First-principles data

Within r2SCAN+rVV10, amorphous La39Si32Al29 oxynitride with 47% N (remark: a learned potential made the glass) is found to have a ρ of 4.660 g/cm3, an E-modulus of 110.241 GPa, a cation coordination number (mean) of 5.123, an average distance between bonded atoms of 2.180 Å and an energy of formation from the elements of -2.434 eV atom⁻¹.
Al2O3–HfO2–SiO2 glass (43.9 mol% Al2O3, 48.9 mol% HfO2, 7.2 mol% SiO2) was studied in r2SCAN (remark: a learned potential made the glass), where its low-frequency dielectric constant equals 12.012.
amorphous Nb76Ta13W11 oxide was studied in r2SCAN+rVV10 (remark: a learned potential made the glass; the cells have voids), where its harmonic lattice specific heat C_V at 100 K equals 0.182 kJ/(kg K), its harmonic lattice specific heat C_V at 150 K equals 0.269 kJ/(kg K), its harmonic lattice specific heat C_V at 200 K equals 0.334 kJ/(kg K), its harmonic lattice specific heat C_V at 250 K equals 0.384 kJ/(kg K), its harmonic lattice specific heat C_V at room temperature equals 0.421 kJ/(kg K) and its harmonic lattice specific heat C_V at 400 K equals 0.471 kJ/(kg K).
Within r2SCAN with HSE06's shift, Se74Ge26 glass (remark: a learned potential made the glass) is found to have a refractive index at 1550 nm of 2.440.
amorphous Al65Si35 oxynitride with 25% N was studied in r2SCAN+rVV10 (remark: a learned potential made the glass), where its harmonic lattice specific heat C_V at 100 K equals 0.216 kJ/(kg K), its harmonic lattice specific heat C_V at 150 K equals 0.381 kJ/(kg K), its harmonic lattice specific heat C_V at 200 K equals 0.529 kJ/(kg K), its harmonic lattice specific heat C_V at 250 K equals 0.654 kJ/(kg K), its harmonic lattice specific heat C_V at room temperature equals 0.755 kJ/(kg K) and its harmonic lattice specific heat C_V at 400 K equals 0.901 kJ/(kg K).
amorphous Ti80Nb14Pb6 oxide was studied in r2SCAN+rVV10 (remark: a learned potential made the glass), where its Cahill minimum lattice thermal conductivity at room temperature equals 1.1 W m⁻¹ K⁻¹, its high-temperature minimum thermal conductivity (Cahill model) equals 1.3 W m⁻¹ K⁻¹, its longitudinal acoustic velocity equals 5.94 km s⁻¹ and its v_T equals 3.18 km s⁻¹.
Substitutional N on the O site in Hf18.18La18.18O63.64 glass (site-averaged, E_F − E_VBM = 0, reservoirs: N2 molecules and O2 molecules) was studied in r2SCAN (remark: the same calculation in HSE06 failed its lab check; a learned potential made the glass), where its defect formation enthalpy in charge state +1 equals 3.98 eV, its defect formation enthalpy in charge state 0 equals 5.31 eV and its defect formation enthalpy in charge state -1 equals 6.75 eV.
Within r2SCAN with HSE06's shift, Se52Ge30Te13S5 glass (remark: a learned potential made the glass) is found to have a refractive index at 1550 nm of 2.617.
Within a learned potential, SiO2–Ta2O5–TiO2 glass (61.6 mol% SiO2, 25.8 mol% Ta2O5, 12.6 mol% TiO2) is found to have a ρ of 4.209 g/cm3, a number density of atoms of 63.427 atoms/nm³ and a mean coordination number (CN) of cations of 4.572.
Within r2SCAN+D3, As47S41.3Se11.7 glass (remark: a learned potential made the glass) is found to have a form. energy of -0.045 eV atom⁻¹.
Se43Ge38In19 glass was studied in r2SCAN+rVV10 (remark: a learned potential made the glass; this method failed its lab check; its conductivities tend to be low), where its thermal conductivity (Allen-Feldman, 100 K) equals 0.193 W m⁻¹ K⁻¹, its thermal conductivity (Allen-Feldman, 150 K) equals 0.207 W m⁻¹ K⁻¹, its thermal conductivity (Allen-Feldman, 200 K) equals 0.213 W m⁻¹ K⁻¹, its thermal conductivity (Allen-Feldman, 250 K) equals 0.217 W m⁻¹ K⁻¹, its thermal conductivity (Allen-Feldman, 400 K) equals 0.220 W m⁻¹ K⁻¹ and its thermal conductivity (Allen-Feldman, 500 K) equals 0.221 W m⁻¹ K⁻¹.
Within r2SCAN+rVV10, Al0.49Si0.28Hf0.23O0.82N0.62 glass (remark: a learned potential made the glass) is found to have a ρ of 4.96 g/cm3.
HfO2–ZrO2–ZnO glass (67 mol% HfO2, 25 mol% ZrO2, 8 mol% ZnO) was studied in r2SCAN+rVV10 (remark: a learned potential made the glass; this method failed its lab check; its conductivities tend to be low), where its thermal conductivity (Allen-Feldman, 100 K) equals 0.427 W m⁻¹ K⁻¹, its thermal conductivity (Allen-Feldman, 150 K) equals 0.591 W m⁻¹ K⁻¹, its thermal conductivity (Allen-Feldman, 200 K) equals 0.714 W m⁻¹ K⁻¹, its thermal conductivity (Allen-Feldman, 250 K) equals 0.802 W m⁻¹ K⁻¹, its thermal conductivity (Allen-Feldman, 400 K) equals 0.943 W m⁻¹ K⁻¹ and its thermal conductivity (Allen-Feldman, 500 K) equals 0.986 W m⁻¹ K⁻¹.
amorphous Si63La37 oxynitride with 22% N was studied in r2SCAN+rVV10 (remark: a learned potential made the glass), where its Born effective charge averaged over La atoms equals 4.03 e, its Born effective charge averaged over N atoms equals -2.41 e, its Born effective charge averaged over O atoms equals -2.08 e and its Born effective charge averaged over Si atoms equals 3.20 e.
Within r2SCAN+rVV10, amorphous Al₀.₈₉Si₀.₁₁O₀.₇₄₅N₀.₅₄ (remark: a learned potential made the glass; this method failed its lab check; its conductivities tend to be low) is found to have a κ_AF at room temperature of 1.49 W m⁻¹ K⁻¹ and a thermal diffusivity a (T = 300 K) of 0.632 mm²/s.
Within r2SCAN, Si0.64Al0.28Ti0.08O1.54N0.21 glass (remark: a learned potential made the glass) is found to have a form. energy of -2.711 eV atom⁻¹.